Computed values

r2SCAN predicts that a substitutional Hf impurity at the Al site neighboring a substitutional O impurity at the N site (Hf_Al–O_N) in AlN (charge -2, C1 symmetry, atom: the defect's O, with 3 Al and 1 Hf as neighbours) has an ωE (stiffest axis, all other atoms clamped) of 674 cm^-1, a single-atom vibrational frequency along the axis of intermediate stiffness with all other atoms frozen of 624 cm^-1, a lowest principal Einstein frequency of the atom with the rest of the lattice held fixed of 388 cm^-1 and an Einstein frequency along the stiffest axis (all other atoms fixed, 72-site supercell, single k-point) of 676 cm^-1. r2SCAN predicts that C on O's site next to Y on Hf's site in monoclinic HfO2 [P21/c] (charge +2, at a 3-fold site of O, C1 symmetry, atom: the defect's C, with 2 O, 2 Hf and 1 Y as neighbours) has an ωE (stiffest axis, all other atoms clamped) of 881 cm^-1, a single-atom vibrational frequency along the axis of intermediate stiffness with all other atoms frozen of 752 cm^-1 and a lowest principal Einstein frequency of the atom with the rest of the lattice held fixed of 469 cm^-1.